DFT results

monoclinic hafnium oxide, Ta interstitial (Taᵢ), charge +2, spin 1/2, about C1 symmetry, nucleus: O with 1 Ta at 2.12 Å and 4 Hf at 2.13 to 2.44 Å, 2.12 Å from the atom with the most spin; HSE06; Fermi contact hyperfine coupling a_iso of ¹⁷O -6.46 MHz; ¹⁷O anisotropic HFCC A_aniso (A∥ = A_iso + 2A_aniso) -2.71 MHz; site spin magnetisation (Voronoi-cell integration) 0.025 electrons; s-orbital spin population in the atom's PAW sphere 0.001 electrons; spin-up minus spin-down p occupation in the atom's PAW sphere 0.009 electrons
α-quartz silica (P3₂21, No. 154), Se atom occupying an O lattice site (Se_{O}), charge +1, spin 1/2, about C1 symmetry, nucleus: O with 2 Si at 1.62 Å, 2.88 Å from the atom with the most spin; DD-PBE0 on HSE06 geometries; Fermi contact hyperfine coupling a_iso of ¹⁷O -11.9 MHz; ¹⁷O anisotropic HFCC A_aniso (A∥ = A_iso + 2A_aniso) -3.32 MHz; ¹⁷O nuclear quadrupole coupling e²Qq/h -5.48 MHz; site spin magnetisation (Voronoi-cell integration) 0.022 electrons